According to r²SCAN, a Se-on-Sb substitution in orthorhombic GaAl3N2Sb2 (space group Cmm2) (1 in every 8 substituted) has a lattice constant a of 6.342 Å, a lattice constant b of 8.277 Å, a lattice constant c of 5.629 Å, a mean distance from the doped site to its 5 nearest neighbours of 2.700 Å and a change in volume per atom of -2.184 %.
According to DFT-LDA, a 2D form of matlockite-type bismuth(III) oxybromide (number of layers: 3) has an ionization energy of 7.18 eV. Experimentally, BiOBr (P4/nmm) has an ionisation energy of 5.94 eV (as-prepared powder, UPS).
According to r²SCAN, a 2D form of monoclinic MnNiS4 (space group C2/m) (1-layer) has a largest spin moment on one atom of 3.021 μB.
At the r²SCAN level, a H-on-N substitution (site 2 of 2) in rhombohedral Al8C3N4 (space group R-3m) (1 in every 12 substituted) shows a density of states within about 0.4 eV of the Fermi level of 0.089 states/eV per atom.